First-principles data

Compound	Symmetry	Case	Method	Remark	Result	lab value
Al₃NPAs	No. 156	-	DFT-r2SCAN	-	shear modulus (Hill average) 45.76 GPa; Young's modulus (Hill average) 119.1 GPa; elastic constant C11 152.8 GPa; elastic constant C12 76.63 GPa; elastic constant C13 53.59 GPa; elastic constant C33 234.0 GPa	-
Ga₅P₄As	No. 8	-	PET-OMAD-S (machine-learned potential)	-	shear modulus (Hill average) 44.06 GPa; Young's modulus (Hill average) 110.5 GPa; Poisson's ratio (Hill average) 0.254; Vickers hardness (empirical estimate) 6.653 GPa; longitudinal speed of sound in a polycrystal 5.504 km/s; transverse speed of sound in a polycrystal 3.159 km/s	-
Ag4AsI	I4/mmm	-	PET-OMAD-S (machine-learned potential)	-	shear modulus (Hill average) 18.83 GPa; Young's modulus (Hill average) 51.29 GPa; elastic constant C11 84.40 GPa; elastic constant C12 40.97 GPa; elastic constant C13 51.75 GPa; elastic constant C33 106.5 GPa	-
fcc Fe	-	-	SevenNet-l3i5 (machine-learned potential)	not the ground state	shear modulus (Hill average) 68.83 GPa; Young's modulus (Hill average) 174.0 GPa; elastic constant C11 139.5 GPa; elastic constant C12 114.6 GPa; elastic constant C44 174.3 GPa	Young's modulus 120 GPa (austenite (fcc), 1185 K, dynamic technique), C11 154 GPa (γ (fcc), single crystal, 1428 K, adiabatic, approximate), C12 122 GPa (γ (fcc), single crystal, 1428 K, adiabatic, approximate), C44 77 GPa (γ (fcc), single crystal, 1428 K, adiabatic, approximate); Fe (Im-3m): shear modulus 80 GPa (average value for common material)
ScGaO₃	No. 156	-	MACE-MPA-0+D3(BJ) (machine-learned potential)	-	shear modulus (Hill average) 52.73 GPa; Young's modulus (Hill average) 131.6 GPa; elastic constant C11 283.8 GPa; elastic constant C12 104.8 GPa; elastic constant C13 35.79 GPa; elastic constant C33 70.09 GPa	-
LiCsS	No. 194	-	DFT-PBEsol	-	shear modulus (Hill average) 17.25 GPa; Young's modulus (Hill average) 42.48 GPa; elastic constant C11 50.57 GPa; elastic constant C12 15.27 GPa; elastic constant C13 13.54 GPa	-
cubic double perovskite MoCaBa₂O₆	-	-	DFT (LDA)	-	shear modulus (Hill average) 77.19 GPa; Young's modulus (Hill average) 194.8 GPa; elastic constant C11 275.8 GPa; elastic constant C12 66.40 GPa; elastic constant C44 62.84 GPa	-
SnMo₂TiS₈	No. 12	-	MACE-MPA-0 (machine-learned potential)	-	shear modulus (Hill average) 23.62 GPa; Young's modulus (Hill average) 60.37 GPa	-
PbCdSe2	R-3m	-	DFT-PBEsol	-	shear modulus (Hill average) 24.69 GPa; Young's modulus (Hill average) 65.45 GPa; elastic constant C11 93.92 GPa; elastic constant C12 45.86 GPa; elastic constant C13 49.05 GPa	-
zinc-blende GaBi	F-43m	-	SevenNet-0 (machine-learned potential)	-	shear modulus (Hill average) 8.26 GPa; Young's modulus (Hill average) 22.66 GPa; elastic constant C11 38.64 GPa; elastic constant C12 24.63 GPa; elastic constant C44 9.23 GPa; Poisson's ratio (Hill average) 0.371	-
NiCoGeSi	No. 6	-	MACE-MPA-0 (machine-learned potential)	-	shear modulus (Hill average) 71.86 GPa; Young's modulus (Hill average) 187.8 GPa	-
Ga3Al3P4As2	Pmm2	-	GFN1-xTB (tight binding)	-	shear modulus (Hill average) 33.94 GPa; Young's modulus (Hill average) 86.35 GPa	-
face-centered cubic Ru	-	-	GFN1-xTB (tight binding)	-	shear modulus (Hill average) 150.9 GPa; Young's modulus (Hill average) 366.9 GPa; elastic constant C11 345.8 GPa; elastic constant C12 149.4 GPa; elastic constant C44 201.4 GPa; Poisson's ratio (Hill average) 0.215	Ru (P63/mmc): shear modulus 172 GPa, Young's modulus 430 GPa; Ru (hcp, P63/mmc): Poisson's ratio 0.25 (298 K, annealed)
CdCsCl₃	No. 160	in the CsGeCl₃ lattice	DFT (LDA)	-	shear modulus (Hill average) 18.68 GPa; Young's modulus (Hill average) 48.75 GPa; Poisson's ratio (Hill average) 0.305; longitudinal speed of sound in a polycrystal 3.948 km/s; transverse speed of sound in a polycrystal 2.092 km/s	-
HfSr₂GeO₆	No. 225	-	DFT-PBEsol	-	shear modulus (Hill average) 109.0 GPa; Young's modulus (Hill average) 273.0 GPa; elastic constant C11 334.5 GPa; elastic constant C12 107.5 GPa; elastic constant C44 106.2 GPa	-
Cd2SSe	P4/mmm	-	DFT-PBEsol	-	shear modulus (Hill average) 34.31 GPa; Young's modulus (Hill average) 89.65 GPa; elastic constant C11 119.7 GPa; elastic constant C12 62.50 GPa; elastic constant C13 49.21 GPa; elastic constant C33 133.6 GPa	-
tsumoite (BiTe)	-	-	PBE+D3(BJ)	-	shear modulus (Hill average) 24.84 GPa; Young's modulus (Hill average) 61.99 GPa; elastic constant C11 77.85 GPa; elastic constant C12 19.20 GPa; elastic constant C13 30.28 GPa; elastic constant C33 55.00 GPa	-
InYSc₈N₁₀	No. 2	-	MACE-MPA-0 (machine-learned potential)	-	shear modulus (Hill average) 140.2 GPa; Young's modulus (Hill average) 332.9 GPa; Poisson's ratio (Hill average) 0.187; longitudinal speed of sound in a polycrystal 8.633 km/s; transverse speed of sound in a polycrystal 5.357 km/s; elastic Debye temperature 769.0 K	-
α-cristobalite SiO₂	-	-	non-SCC DFTB (tight binding)	-	shear modulus (Hill average) 43.00 GPa; Young's modulus (Hill average) 67.86 GPa; energy relative to the P3221 structure 1.77 meV/atom; Poisson's ratio (Hill average) -0.211; longitudinal speed of sound in a polycrystal 5.456 km/s; transverse speed of sound in a polycrystal 4.181 km/s	shear modulus 39.1 GPa (low cristobalite), Young's modulus 65 GPa (low cristobalite, 296 K), Poisson's ratio -0.166 (α-cristobalite, 298 K, isotropic aggregate average from single-crystal elastic constants); SiO2 (amorphous, fused quartz): longitudinal speed of sound 5.96 km/s; SiO2 (amorphous, vitreous silica): transverse speed of sound 3750 m/s (ultrasonics)
defect chalcopyrite HgGa2Se4	I-4	-	PET-OMat-S (machine-learned potential)	-	shear modulus (Hill average) 18.42 GPa; Young's modulus (Hill average) 46.18 GPa; elastic constant C11 46.27 GPa; elastic constant C12 20.92 GPa; elastic constant C13 24.97 GPa; elastic constant C33 47.09 GPa	-
Ge₃As₄	No. 227	-	SevenNet-0 (machine-learned potential)	-	shear modulus (Hill average) 3.79 GPa; Young's modulus (Hill average) 11.16 GPa; elastic constant C11 66.13 GPa; elastic constant C12 65.70 GPa; elastic constant C44 11.63 GPa	-
NaCsF₂	No. 166	-	DFT-PBEsol	-	shear modulus (Hill average) 14.81 GPa; Young's modulus (Hill average) 38.46 GPa; elastic constant C11 47.13 GPa; elastic constant C12 25.29 GPa; elastic constant C13 21.30 GPa	-
Al₂AsBi	No. 156	-	DFT (LDA)	doubtful	shear modulus (Hill average) 29.00 GPa; Young's modulus (Hill average) 74.49 GPa; elastic constant C11 98.21 GPa; elastic constant C12 45.20 GPa; elastic constant C13 27.21 GPa; elastic constant C33 121.9 GPa	-
Ge₄S₇Se	No. 160	-	PET-OMAD-S (machine-learned potential)	-	shear modulus (Hill average) 36.61 GPa; Young's modulus (Hill average) 90.07 GPa; elastic constant C11 110.2 GPa; elastic constant C12 30.49 GPa; elastic constant C13 24.37 GPa; elastic constant C33 121.7 GPa	-